Calculated properties

crystal  case  theory  remark  result
near-interface oxygen vacancy in a-HfO2/a-In3GaZn2O8  z = 3.4 Å into a-HfO2 (z = 0 at interface 1), bonding neighbors: 3 Hf, E_F = 0 at the a-In3GaZn2O8 VBM, O2 molecules as chemical potential reference  HSE06  one site in one model; the defect moves or rebonds away from this site; not converged with the cell's size; a lower structure may be missing; not checked against measurements  formation energy of the defect with charge q = +2 -0.99 eV
CCHCH2CHCCH2CH2CHO/Ir(111)  -  rev-vdW-DF2  this method missed its lab check  formation energy relative to CH4(g), H2O(g) and H2(g) 6.50 eV
an O vacancy near the interface of amorphous HfO2 on amorphous InGaZn4O7  4.3 Å into the amorphous HfO2 from interface 2, at a site bonded to 4 Hf, Fermi level at the VBM of amorphous InGaZn4O7, against O2 molecules  r²SCAN  one site in one model; not converged with the cell's size; a lower structure may be missing; not checked against measurements  formation energy of the defect with charge q = +2 -0.22 eV
one added water molecule (whole or as two hydroxyls) in amorphous In-Zn oxide (In:Zn = 1:2)  at a site beside a void where it rests at charge 0 as two hydroxyls, with O bonded to Zn at 2.07 Å, Zn at 2.09 Å, In at 2.19 Å, and O bonded to Zn at 2.17 Å, In at 2.20 Å, Zn at 2.21 Å, Fermi level at the conduction band minimum, against water vapour  r²SCAN  a learned potential made the glass; not checked against measurements, and a related check on crystals missed; without dispersion; one site in one model  formation energy at charge 0 -1.07 eV